Calculations on BaMg9Zn3 intermetallic (C2/m) with DFT-r2SCAN yield a Bader volume averaged over Ba sites of 29.7 Å^3, a Bader volume averaged over Mg sites of 13.8 Å^3 and a Bader volume averaged over Zn sites of 43.2 Å^3.
With r2SCAN+rVV10, we obtain for C17H20AlNS (P-1) a Bader volume averaged over N sites of 14.1 Å^3, a Bader volume averaged over H sites of 7.0 Å^3, a Bader volume averaged over Al sites of 4.8 Å^3, a Bader volume averaged over C sites of 11.3 Å^3 and a Bader volume averaged over S sites of 26.1 Å^3.
Calculations on the sodium manganese chromium sulfide Na3Mn2CrS6 (C2/m) with DFT-r2SCAN yield a Bader volume averaged over Na sites of 8.9 Å^3, a Bader volume averaged over Mn sites of 10.2 Å^3, a Bader volume averaged over Cr sites of 9.8 Å^3 and a Bader volume averaged over S sites of 27.0 Å^3.
With DFT-r2SCAN, we obtain for AuSb2As (R-3m) a Bader volume averaged over Au sites of 24.1 Å^3, a Bader volume averaged over Sb sites of 23.5 Å^3 and a Bader volume averaged over As sites of 23.3 Å^3.